DFT results

HSEsol predicts that Zn2MgSrF8(010) surface [Cmmm] (3.5 Å thin film) has an ionization potential (IP) of 8.29 eV.